First-principles data

GeKPrSe₄ (P2₁, No. 4) by r2SCAN+rVV10 (remark: without LO-TO splitting) => highest Γ-point phonon frequency 304 cm^-1
trigonal tellurium, for T = 600 K by r2SCAN+rVV10 => κ_lat 0.79 W/m·K, lattice thermal conductivity κl in the absence of isotopic disorder 0.79 W/m·K, phonon thermal conductivity for a grain size of 100 nm 0.66 W/m·K, lattice thermal diffusivity αL 0.65 mm²/s, isochoric heat capacity per unit volume 1.20 MJ/(m³ K), specific-heat-weighted anharmonic phonon linewidth in percent of frequency 5.2